Simulation summary

amorphous 3:2:1 indium-gallium-zinc oxide, In atom (bonded to 5 O; to 6 O without the defect; 3.85 Å from the defect) at interstitial H (charge +1; as a hydroxyl; nearest metals Ga at 2.3 Å, Zn at 2.5 Å, Ga at 2.7 Å, In at 2.7 Å and Ga at 3.0 Å)
functional: r2SCAN meta-GGA
remark: such values missed their lab check, which had only other elements; a learned potential made the glass
¹¹⁵In NQCC (C_Q): 143 MHz
asymmetry parameter of the nuclear quadrupole interaction: 0.65

wurtzite AlN (0001) slab model (space group P63mc, 2 cation layers, no substrate), 2×2 cell, with 3 × (OH⁻ added on the positive face and H⁺ added on the negative face) per 33 Å² cell
functional: r2SCAN+rVV10
remark: not checked against measurements; it may have no barrier to the lower form; only metastable
interlayer spacing between cation layers 1 and 2 (numbered from the positively polarized surface): 2.494 angstrom

single rhodium adatom at an A-type step, with its square microfacet, on Os(0001)
functional: DFT (PBEsol)
adatom energy at the step bottom relative to the terrace: -1.391 eV

reaction SiH4* + F* → SiH3* + HF* on Si-terminated IrSi(011) (axes b < a < c) precovered with 5.1 F per nm², 1.57 nm² cell
functional: RPBE//rev-vdW-DF2
remark: an adsorbed state may be short-lived; it may split as it lands; the surface itself rearranges; the layer rearranges into a higher form than its reference, and a lower one may exist; the barrier may be too high, as the path starts above the reactants' lowest state; DFT didn't follow the whole path
activation energy E_a (reference: reactants adsorbed separately): 1.28 eV

AbA–BcB stacking of bilayer MoSSe with its Se-Mo-S sheets in Se-to-Se contact, at +4% biaxial strain, sites lettered from the bottom, anions in capitals
functional: rev-vdW-DF2
remark: not checked against measurements
electrostatic potential jump from the vacuum below to the vacuum above: -55.8 mV
interlayer shear mode of rigid layers: 20.1 cm^-1
out-of-plane rigid-layer mode frequency: 32.9 cm^-1
energy spacing between the highest and second-highest valence bands at K: 64 meV
ΔV (electrostatic potential averaged over atomic sites, top layer − bottom layer): -53.8 mV

HCOO adsorbed on Mo(321) precovered with 1.2 C6H6 per nm², 1.67 nm² cell
functional: rev-vdW-DF2
remark: this method missed its lab check on clean surfaces
E_f [H2O(g)/CH4(g)/H2(g) reference]: -0.47 eV

monoclinic zirconium(IV) oxide, chlorine-for-oxygen substitution next to a scandium-for-zirconium substitution (ClO–ScZr), charge -1, spin 1/2, on the O site with 3 Zr at a mean 2.09 Å, about C1 symmetry, nucleus: Sc with 6 O at 2.03 to 2.61 Å and 1 Cl at 2.40 Å, part of the defect, 4.63 Å from the atom with the most spin
functional: r2SCAN on HSE06 geometries
remark: transition-metal guests' couplings missed their lab check
⁴⁵Sc isotropic hfc constant: 0.63 MHz
b(⁴⁵Sc) (where A_∥ = a + 2b): 0.18 MHz

hydroxylated α-Al2O3(0001) (15.3 bridging OH/nm²), band of the antisymmetric C-H stretch of CH3 bonded to N (the higher in wavenumber of 2 such; 2 modes per cell) at the reacting site before the step O-H* + O-SiMe2(NMe2)* → (O)2SiMe2* + HNMe2 (earlier: SiMe2(NMe2)2 binds at O-H and loses NMe2 as HNMe2), 1.4 nm² cell
functional: DFT (PBEsol)
remark: not checked against measurements
IR band intensity per simulation cell (electric field along the surface normal): 0.4 km/mol